DFT results

LC-ωPBE-D3(BJ)/SMD//B3LYP-D4 predicts that Si–O bond cleavage in Si(NH2)3-OSiH3 (silicon oxynitride cluster model) by H2O in aqueous solution (3 further explicit waters, in pure water, associative path) (remark: this method missed its lab check; in ωB97M-V/SMD it lies below a neighboring minimum, so is no barrier from that side) has a Gibbs free energy of TS2 (2 H transfers) relative to the separated reactants at 25 °C of 58.7 kJ/mol.

ωB97M-V/C-PCM//B3LYP-D4 predicts that the aqueous cleavage of the Si-N bond of Si(NHSiH3)2F-NHSiH3 (a cluster model of silicon nitride) by water (helped by NH4⁺) (3 further explicit waters, etchant at 1 mol/L, associative path) (remark: this method missed its lab check; in ωB97M-V/SMD it lies below a neighboring minimum, so is no barrier from that side) has a ΔG of TS2 vs. separated reactants (H transfer, 25 °C) of 77.5 kJ/mol and a Gibbs free energy change at 25 °C from the separated reactants to the third transition state (2 H transfers) of 75.5 kJ/mol.

r2SCAN-D4/SMD//B3LYP-D4 predicts that the aqueous Ge(GeH3)2F-H + OH⁻ reaction (Ge–H scission in a cluster model of Ge) (3 further explicit waters, etchant at 1 mol/L, associative path) (remark: this method missed its lab check; no saddle was found, so a constrained structure stands in for it) has a relative free energy of TS2 at 25 °C (Ge-H cleavage, separated reactants taken as zero) of 86.2 kJ/mol.

r2SCAN-D4/SMD//B3LYP-D4 gives the aqueous cleavage of the B-O bond of B(OH)2-OSi(OH)3 (a cluster model of borosilicate glass) by HCl (3 further explicit waters, etchant at 1 mol/L, its parts already together, associative path) (remark: this method missed its lab check; in ωB97M-V/SMD it lies below a neighboring minimum, so is no barrier from that side) a ΔG of TS2 vs. separated reactants (H transfer, 25 °C) of 75.3 kJ/mol.

LC-ωPBE-D3(BJ)/SMD//B3LYP-D4 predicts that the aqueous oxidation of the Ge-Ge bond of GeF3-GeH3 (a cluster model of germanium) by HO2⁻ (3 further explicit waters, etchant at 1 mol/L, multistep oxidation) (remark: this method missed its lab check; in ωB97M-V/SMD it lies below a neighboring minimum, so is no barrier from that side) has a free energy of the second transition state (formation of the Ge–O bond) relative to the isolated reactants at 25 °C of -23.3 kJ/mol and a Gibbs free energy change at 25 °C from the separated reactants to transition state 4 (in which 2 H transfers occur) of 6.1 kJ/mol.

ωB97M-V/SMD//B3LYP-D4 gives the aqueous cleavage of the Si-O bond of Si(OH)3-OAl(OH)3⁻ (a cluster model of a silicate of Al) by water (helped by H3PO4) (3 further explicit waters, etchant at 1 mol/L, associative path) (remark: this method missed its lab check; in ωB97M-V/SMD it lies below a neighboring minimum, so is no barrier from that side; includes the metal's uptake of water; the metal may hold too few waters; forms with a further bridge, which can be much lower, were left out) a ΔG of TS2 vs. separated reactants (H transfer, 25 °C) of 53.3 kJ/mol.

r2SCAN-D4/SMD//B3LYP-D4 gives the aqueous cleavage of the Si-H bond of SiH(SiH3)2-H (a cluster model of silicon) by two HF (3 further explicit waters, etchant at 1 mol/L, its parts already together, associative path) (remark: this method missed its lab check; in ωB97M-V/SMD it lies below a neighboring minimum, so is no barrier from that side) a Gibbs free energy of TS2 (Si–H bond cleavage with H transfer) relative to the separated reactants at 25 °C of 77.9 kJ/mol.

ωB97M-V/SMD//B3LYP-D4 predicts that Si–N bond cleavage by H2O, aided by H2PO4⁻(aq), in the Si(NH2)2F-NHSiH3 cluster model of silicon nitride (3 further explicit waters, etchant at 1 mol/L, associative path) (remark: this method missed its lab check; in ωB97M-V/SMD it lies below a neighboring minimum, so is no barrier from that side) has a ΔG of TS2 vs. separated reactants (H transfer, 25 °C) of 24.1 kJ/mol, a ΔG(TS3, H transfer) vs. separated reactants at 25 °C of 3.1 kJ/mol and a Gibbs energy of the sixth transition state relative to the separated reactants (H transfer, 25 °C) of -21.2 kJ/mol.